At the r2SCAN+rVV10 level, the reaction Hf(NMe2)4 → C8H23HfN4* + H* (by C-H scission; Hf(NMe2)4 = tetrakis(dimethylamido)hafnium) at a full inhibitor layer of benzoic acid (bound by PhCOOH → C7H5O2* + ½ H2; 2.0 per nm²), less one molecule per cell, on bare tungsten(110) (surface cell area 1.48 nm²) (remark: not checked against measurements) shows a transition-state energy (relative to the separated reactants) of -1.98 eV, an activation barrier (from the adsorbed state) of 0.31 eV, a shift of the transition-state energy by the inhibitor (inhibited less uninhibited surface, each at its best site) of 1.63 eV and a reaction energy (from the separated reactants to the adsorbed products) of -2.46 eV.

At the optB88-vdW//r2SCAN+rVV10 level, the reaction O-H* + HfCl4 → O-HfCl3* + HCl at a full inhibitor layer of benzotriazole (bound by benzotriazole + OH* → C6H4N3* + H2O; 4.2 per nm²), less one molecule per cell, on amorphous HfO2 with 6.7 OH per nm² (1.19 nm² cell) (remark: not checked against measurements; an unconfirmed saddle; one patch of a glass that a learned potential made) shows a transition-state energy (relative to the separated reactants) of -0.09 eV, an activation barrier (from the adsorbed state) of 1.08 eV and a shift of the transition-state energy by the inhibitor (inhibited less uninhibited surface, each at its best site) of 1.40 eV.